SrGaBO3F2 in P-62c was studied in r²SCAN, where its r2SCAN Boltzmann-transport lattice thermal conductivity κ_l along the best-conducting direction at 300 K equals 1.63 W/(m·K). Within r²SCAN, CuNi3Er3 in Cmcm is found to have a r2SCAN electron-phonon resistivity at 300 K in the lowest-resistivity direction of 23.44 μΩ-cm. CdGa4Sb4Se in R3m (wavelength: 940, thickness: 600, diameter: 5, bias: 1.2, gap: HSE06, bands: hse06, hole mobility: 270) was studied in a device simulation on DFT inputs (remark: with an input set by hand), where its μ_p in the photodiode equals 270.0 cm²/(V s). Mn2MgAs2 in P-3m1 was studied in r²SCAN, where its net magnetization equals 0.00 μB/atom. Within HSE, In2SrP2 in P63/mmc is found to have a calculated E_g^dir of 0.94 eV. Within r²SCAN, Au4KCs8 in I4/m (remark: the magnetic order is undecided) is found to have a net magnetization of 0.12 μB/atom. Within r²SCAN, the Zr2GeTe(10-11) surface in P63/mmc is found to have a surface formation energy of 1.23 J m-2. Within HSE06 with spin-orbit coupling where it matters, averaged at 300 K, over all directions, chalcopyrite CdSnP2 in I-42d is found to have an average effective mass of holes with the HSE06 hybrid functional of 0.44 m_0.